## Ta4Ru5Sn [P4/mmm]
DFT (r2SCAN) results
V/N: 15.9 Å3/atom